First-principles data

r2SCAN+rVV10 run on (000-1) face of 4H-SiC with one hydrogen atom bonded to every surface carbon atom, etch step (*Si)3CH + NF2(g) → (*Si)3C• + NHF2(g) (NF2• taking H), 0.98 nm² cell (remark: on the hexagonally stacked one of this polytype's two terraces; charges from the smooth valence density) finished: AIM atomic charge of the reacting C at the TS geometry = -2.23 e, AIM atomic charge of the reacting H at the TS geometry = 0.39 e, AIM atomic charge of the reacting N at the TS geometry = 0.28 e
r2SCAN+rVV10 run on hydroxylated α-Al2O3(0001), with 15.3 bridging OH per nm², reaction O-AlMeCl* + O3 → O-AlCl(CH2-OOOH)* (oxidant's insertion; following O-H* + AlMe2Cl → O-AlMeCl* + CH4; the grafted Al is bonded to one O and two OH of the surface), 1.37 nm² cell finished: q_B(reacting C, TS) = -0.69 e, q_B(reacting H, TS) = 0.42 e